compound & system & method & remark & drop in κ$_{lat}$ at T = 300 K [%] & 1/κ$_{defective}$ − 1/κ$_{pristine}$ at 300 K [m K/kW] \\
\hline
zinc blende SiC & yttrium at the silicon position (Y$_\text{Si}$), charge 0, 1 unpaired e⁻, defect conc. 1E20/cm³ & HSE06 (partly with r2SCAN force constants) + T-matrix and Boltzmann transport & the same calculation in r2SCAN missed its lab check; leaves out scattering by the defect's spin or reorientation; may not be converged in the phonon mesh; from a small supercell, whose images affect the defect strongly & 65 & 3.4 \\
w-InN & oxygen interstitial (O$_\text{i}$), 1×10²⁰ defects per cm³ in the +1 charge state, 1 unpaired spin each, without phonon-carrier scattering, isotropic average & PBEsol (partly with r2SCAN force constants) + T-matrix and Boltzmann transport & the same calculation in r2SCAN missed its lab check on dopants that give free carriers; the defect's scattering is probably a little low; leaves out scattering by the defect's spin or reorientation; from a small supercell, whose images affect the defect strongly; the host's gap nearly or wholly closes in this functional; rough, as an atom is too loosely held to be harmonic & 56 & 11 \\